Calculated properties

| compound | system | theory | remark | result |
|---|---|---|---|---|
| Al(C2H5)3_ad on the RhAl(110) facet terminated by both Al and Rh and already bearing F adatoms at an areal density of 9.9 nm⁻² | 1.01 nm² cell | rev-vdW-DF2 | the surface itself rearranges; the layer rearranges into a lower form than its reference; it may split as it lands; the layer has a lower arrangement that the search missed; the search may have missed a lower arrangement of the layer; may include a further rebuilding of the surface | q_Bader(ads) 0.80 e; ΔΦ (after minus before adsorption) -1.01 eV; largest harmonic frequency of the adsorbed species 3071 cm⁻¹ |
| Ru(CH3C(CH)C(CH2)CH3)(CO)3 adsorbed on Al/Ru-terminated RuAl(110) | - | rev-vdW-DF2 | - | q_Bader(ads) -1.95 e; adsorption-induced work function shift Δφ for a surface area of 1.77 nm² per adsorbate -0.02 eV; largest harmonic frequency of the adsorbed species 3064 cm⁻¹ |
| OH adsorbed on fluorinated bixbyite In2O3(111) with 10.1 F per nm² | coverage 0.56 per nm², intact | r2SCAN+rVV10 | one of several forms of this termination; a bond of the surface opens | total Bader charge summed over the adsorbate atoms, net of nuclear charge 0.04 e; adsorption-induced change in vacuum level, ΔE_vac -0.16 eV; adsorbate magnetic moment, Hirshfeld spin analysis, magnitude 0.94 Bohr magnetons |
| CN adsorbed on the Al/Ir-terminated (110) surface of IrAl precovered with Al at 15.6 nm⁻² | 1.02 nm² cell | rev-vdW-DF2 | the surface itself rearranges | q_Bader(ads) -0.87 e; ΔΦ (after minus before adsorption) 1.34 eV; largest harmonic frequency of the adsorbed species 2178 cm⁻¹ |
| SiHI2 adsorbed on Ni/Si-terminated NiSi(111) precovered with 1.9 Me-amd per nm² | 1.54 nm² cell, Me-amd: N,N'-dimethylacetamidinate | rev-vdW-DF2 | the layer rearranges into a higher form than its reference, and a lower one may exist; the search may have missed a lower arrangement of the layer | q_Bader(ads) -0.46 e; ΔΦ (after minus before adsorption) 0.08 eV; largest harmonic frequency of the adsorbed species 2073 cm⁻¹ |
| MoF6 on CH3-precovered Mo(321) (5.4 CH3/nm²) | 1.11 nm² cell | rev-vdW-DF2 | it may split as it lands | q_Bader(ads) -1.99 e; ΔΦ (after minus before adsorption) 1.19 eV; largest harmonic frequency of the adsorbed species 636 cm⁻¹ |
| SiH2I on Si-terminated tetragonal WSi2(112) with 5.6 preadsorbed I atoms per nm² | 1.24 nm² cell | rev-vdW-DF2 | the surface itself rearranges; the layer rearranges into a higher form than its reference, and a lower one may exist; an adsorbed state may be short-lived; the layer has a lower arrangement that the search missed; may include a further rebuilding of the surface | q_Bader(ads) 0.01 e; ΔΦ (after minus before adsorption) -0.14 eV; largest harmonic frequency of the adsorbed species 2180 cm⁻¹ |
| SiH2Cl2 adsorbed on Si-terminated PtSi(011) (axes b < a < c) precovered with 4.4 PF3 per nm² | 1.58 nm² cell | rev-vdW-DF2 | the layer has a lower arrangement that the search missed; the search may have missed a lower arrangement of the layer | q_Bader(ads) 0.02 e; ΔΦ (after minus before adsorption) -0.14 eV; largest harmonic frequency of the adsorbed species 2229 cm⁻¹ |
| freestanding MoSe2 monolayer with adsorbed PH3 | coverage 0.66 per nm², intact | r2SCAN+rVV10 | - | total Bader charge summed over the adsorbate atoms, net of nuclear charge 0.01 e; adsorption-induced change in vacuum level, ΔE_vac -0.11 eV |
| SiH3SiHSiH3/CoSi2(111) (Si termination, PF3 precoverage 1.8 nm⁻²) | 1.12 nm² cell | rev-vdW-DF2 | an adsorbed state may be short-lived | q_Bader(ads) 0.06 e; ΔΦ (after minus before adsorption) -0.12 eV; largest harmonic frequency of the adsorbed species 2186 cm⁻¹ |
| Co(Me-amd)2 adsorbed on Co/Si-terminated CoSi(100) precovered with 14.1 Si per nm² | 1.56 nm² cell, Me-amd: N,N'-dimethylacetamidinate | rev-vdW-DF2 | the surface itself rearranges | q_Bader(ads) -1.59 e; ΔΦ (after minus before adsorption) -1.45 eV; largest harmonic frequency of the adsorbed species 3069 cm⁻¹ |
| BF3 adsorbed on bare In0.5Ga0.5As(110) | coverage 0.69 per nm², intact | r2SCAN+rVV10 | the alloy is an ordered stand-in | total Bader charge summed over the adsorbate atoms, net of nuclear charge -0.37 e; adsorption-induced change in vacuum level, ΔE_vac 0.34 eV |
| CH3 adsorbed on the Ir(211) surface with 1.6 preadsorbed acetylacetonate ligands per nm² | 1.82 nm² cell, acac: acetylacetonate | rev-vdW-DF2 | the layer has a lower arrangement that the search missed; the search may have missed a lower arrangement of the layer | q_Bader(ads) -0.12 e; ΔΦ (after minus before adsorption) -0.05 eV; largest harmonic frequency of the adsorbed species 3024 cm⁻¹ |
| CO on Ge(111) whose top Ge atoms each carry one H | coverage 0.80 per nm², intact | r2SCAN+rVV10 | - | total Bader charge summed over the adsorbate atoms, net of nuclear charge -0.01 e; adsorption-induced change in vacuum level, ΔE_vac -0.02 eV |
| dmap adsorbed on Al/Ni-terminated NiAl(110) precovered with 2.4 dmap per nm² | 1.64 nm² cell, dmap: 1-dimethylamino-2-propoxide | rev-vdW-DF2 | the layer rearranges into a higher form than its reference, and a lower one may exist; the layer has a lower arrangement that the search missed | q_Bader(ads) -0.86 e; ΔΦ (after minus before adsorption) 0.33 eV; largest harmonic frequency of the adsorbed species 3050 cm⁻¹ |
| MeOH adsorbed on hydroxylated tetragonal SrTiO3(001), SrO-ended, with 3.3 OH that bridge two Sr and 3.3 lattice OH per nm² | coverage 0.83 per nm², intact | r2SCAN+rVV10 | the real surface's reconstruction is left out; the surface is metastable, as it has a lower form | total Bader charge summed over the adsorbate atoms, net of nuclear charge -0.05 e; adsorption-induced change in vacuum level, ΔE_vac -0.09 eV |